V5Rh4Pd [P4/mmm] by PET-OMAD-S (machine-learned potential) → formation energy -0.35 eV/atom
Nb3W4Mo4 [C2/m], (100) slab, 14.3 Å film by GGA-PBEsol → surface energy 3.72 J/m2
Hf2ZrTiSi8 [C222], neutral Zr-on-Hf antisite, 24-atom cell by LDA → density of states within about 0.4 eV of the Fermi level 0.358 states/eV per atom
Ti3C2N [C2/m], Hf on the Ti site (HfTi) (site 2 of 2), 1 in 15 by GGA-PBEsol → substitution energy 0.29 eV
RbGaSbH [P3m1], (11-20) slab, 6.5 Å film by HSE → distance between the film's outermost nuclei 6.176 Å, shortest distance between two atoms 1.606 Å
MnNi2Al3, (110) film, about 8 Å thick, with In for the outermost Al by GGA-PBEsol → mean distance to the nearest neighbour 2.464 Å, height between the outermost atoms 7.014 Å, distance from a replaced site to the nearest atom of the rest of the film 2.546 Å
ordered Cs0.75Rb0.25Br [Cmmm], Te on the Br site (TeBr) (next to 5 Cs and 1 Rb), 1 in 16 by HSE → lattice constant a 10.40 Å, lattice constant b 14.60 Å, lattice constant c 5.125 Å, mean distance from the doped site to its 6 nearest neighbours 3.784 Å, change in volume per atom 1.564 %
zincblende zinc polonide, (110) slab, 20.0 Å film by mBEEF (remark: doubtful: it includes the strain energy of another functional's geometry) → surface energy 0.24 J/m2
BaLaCuS2Se [Cmcm], Cl on the Se site (ClSe), 1 in 6 by MS1 (remark: doubtful: it includes the strain energy of another functional's geometry) → substitution energy 0.48 eV
PdCu8 [I4/mmm], (100) slab, 15.3 Å film by GGA-PBEsol → work function 4.53 eV
LaPdGeN [P4/nmm], C substituting for N, 1 in 8 by r²SCAN → lattice constant a 3.981 Å, lattice constant c 8.916 Å, mean distance from the doped site to its nearest neighbour 1.898 Å, change in volume per atom 0.591 %
Fr2SnI4, (100) thin film, about 9 Å thick (on the ordered crystal's own axes), with Cl for the outermost I by HISS → electron affinity 2.97 eV
Ti2ZnAl3 [Cmmm] by LDA (remark: doubtful: it includes the strain energy of another functional's geometry) → formation energy -0.42 eV/atom
ScHfAu4, (010) thin film, about 9 Å thick ({100} on the underlying tetragonal axes), with Pt for the outermost Au by WC → density of states within about 0.2 eV of the Fermi level 0.640 states/eV per atom
Ni2AuCu [I-4m2] by r²SCAN (remark: doubtful) → formation energy 0.08 eV/atom
FeCo3N4 [P-43m] by rSCAN → calculated band gap 0.00 eV
Zr2IrPtSi2 [Pmn21], neutral Pt-on-Si antisite (next to 3 Ir, 1 Pt and 5 Zr), 24-atom cell by r²SCAN → density of states within about 0.4 eV of the Fermi level 0.495 states/eV per atom
ordered Ga0.25Al0.75P0.75As0.25 [P3m1], (11-20) slab, 7.8 Å film by LDA → ionization potential 5.80 eV
TlNbOBr4 [C2] by SCAN+rVV10 → calculated band gap 1.34 eV
Ti3Ir2NiAl3 [P-62m], neutral Al on the Ti site (AlTi), 27-atom cell, from the pure elements by r²SCAN → formation energy 0.58 eV
NiCuSb2 [P-3m1], (10-10) slab, 14.0 Å film by LDA → surface energy 0.91 J/m2
TiRh3 [P63/mmc], (10-10) slab, 9.4 Å film by GGA-PBEsol → work function 4.36 eV
PbRu2O6 [P-31m], neutral Pb-on-Ru antisite, 27-atom cell by r²SCAN (remark: doubtful: the moment doesn't fit the electron count, so bands are partly filled on this k-mesh) → net spin moment of the cell 2.144 μB, largest spin moment on one atom 1.460 μB
ordered Ga0.2Al0.8As0.2Sb0.8 [Imm2], (100) slab, 4.3 Å film by HSEsol → electron affinity 3.60 eV
LaYInGa [P4mm], (110) surface, 7.8 Å film by optPBE-vdW → density of states within about 0.2 eV of the Fermi level 1.225 states/eV per atom
VPdNi4 [F-43m], Au on the Pd site (Au_{Pd}), 1 in 4 by HSE → density of states within about 0.4 eV of the Fermi level 0.580 states/eV per atom
Ga4Al3N7 [Cm], In on the Ga site (InGa) (site 4 of 4), 1 in 8 by r²SCAN → lattice constant a 13.78 Å, lattice constant b 3.167 Å, lattice constant c 7.757 Å, mean distance from the doped site to its 4 nearest neighbours 2.108 Å, change in volume per atom 2.361 %
Cr9CoIr2 [Immm] by GGA-PBEsol → density 10.81 g/cm³, mean distance to the nearest neighbour 2.369 Å, lattice constant a 4.085 Å, lattice constant b 7.979 Å, lattice constant c 8.592 Å, mean distance from Ir to its 14 nearest neighbours 2.657 Å
TiMo3Se3Te5 [P1], neutral Te vacancy (site 1 of 5), 24-atom cell by r2SCAN+rVV10 → density of states within about 0.4 eV of the Fermi level 0.478 states/eV per atom
RhGe4 [P3121], Pb on the Ge site (PbGe) (site 1 of 3), 1 in 24 by HSE12s → density of states within about 0.4 eV of the Fermi level 0.225 states/eV per atom
Sc2PbZrO6 [R3] by GGA-PBEsol → calculated widest gap near the Fermi level 3.183 eV, calculated gap between filled and empty levels 3.183 eV
HfMoO4 [Cmmm], (100) slab, 6.7 Å film by HSE → magnetic moment 0.33 μB/atom